Calculated properties

formula; space group; case; functional; remark; result
Ga₄NiRh₃Ca₂; P4̄m2; neutral Rh_Ga (site 3 of 3), 30-atom supercell, referenced to the pure elements; GGA-PBEsol; -; formation energy 1.92 eV
Bi₂CdBa₂ (100); Cmc2₁; slab thickness = 10.0 Å; r²SCAN; -; IP 3.62 eV
SnIn₂Br₂I₂ (001); C2/m; slab thickness = 15.0 Å; GGA-PBEsol; -; IP 4.58 eV
VBaS₃ (110); Cmc2₁; slab thickness = 17.2 Å; HSE; doubtful; electron affinity 3.96 eV
ZnCoTi₂ (110); P4/mmm; slab thickness = 10.6 Å; SOGGA; -; work function 4.21 eV
Pd₃NiCo₁₂; P6̄m2; -; PET-OMat-S (machine-learned potential); -; "C44 69.63 GPa; max. Γ phonon freq. (computed cell) 324.0 cm-1; ΔE_mix vs. P6̄m2 Co₃Ni and P6̄m2 Co₃Pd 0.917 meV/atom; Poisson's ratio (Voigt–Reuss–Hill average) 0.294; polycrystalline longitudinal sound velocity 5.509 km s⁻¹; transverse elastic wave velocity in the polycrystal 2.975 km s⁻¹"
BaRbBr₃; Pmmn; Ca_Rb, on 1 of 6 sublattice sites; HSE; -; "theoretical largest energy gap near the Fermi level 4.297 eV; theoretical HOMO-LUMO energy gap ΔEHL 0.560 eV; M_tot per cell 1 μB; max. atomic spin moment ms 0.069 μB"
TlKS; Pnma; -; MN12-SX; -; 50th-percentile optical transition energy 5.019 eV
MnCrY₂O₆ (010); P2₁/c; slab thickness = 5.6 Å; HSE; not the ground state; max. atomic spin moment ms 3.346 μB
LuWO4; P2/c; -; r²SCAN; -; shortest interatomic distance 1.852 angstrom
GeSiC; P1; Sb_Ge (site 3 of 4), on 1 of 8 sublattice sites; PET-OMat-S (machine-learned potential); -; substitution energy E_sub 1.10 eV
langasite-type Mn₃Pb₃P₂TeO₁₄; -; neutral Va_O (site 1 of 3), calculated in a cell of 46 atoms; r²SCAN; not the ground state; "M_tot per cell 30 μB; max. atomic spin moment ms 4.207 μB"
Hf₂S (112̄0); P6₃/mmc; slab thickness = 8.4 Å; GGA-PBEsol; -; work function 3.50 eV
L12 MnNi3; Pm-3m; Pd substituting for Mn, 1 in 8; AM05; doubtful: it includes the strain energy of another functional's geometry; substitution energy E_sub 0.88 eV
Nb5Se4; I4/m; Pt substituting for Nb (7-fold site), 1 in 15; GGA-PBEsol; -; substitution energy E_sub 1.44 eV
TiIr; Cmcm; (010) surface, 12.2 Å film; HSE; -; D(E) averaged from about 0.4 eV below to about 0.4 eV above EF 0.589 states/eV per atom